| compound | symmetry | case | functional | remark | HSE06 diffusion barrier for interstitial copper along the most favourable path [eV] |
|---|---|---|---|---|---|
| o-lithium manganese(III) oxide | - | - | HSE06 (on a learned potential's structures, which DFT didn't relax again where its forces were small, with any size correction from that potential's own relaxations, and in HSE06's lattice) | - | 0.101 |
| Ca2ZnN2 | I4/mmm | ion: Cu, by: interstitial, directions: 1 | a search for hops corrected in HSE06 (with a learned potential, which alone relaxed some or all structures) | here with no correction for the supercell's size | 1.086 |
| La3GaO6 | Cmc21 | - | HSE06 (on a learned potential's structures, which DFT didn't relax again where its forces were small, with any size correction from that potential's own relaxations, and in HSE06's lattice) | - | 0.314 |
| GeSiO4 | P3121 | ion: Cu, by: interstitial, directions: 1 | HSE06 (on a learned potential's structures, which DFT didn't relax again where its forces were small, with any size correction from that potential's own relaxations, and in HSE06's lattice) | - | 0.095 |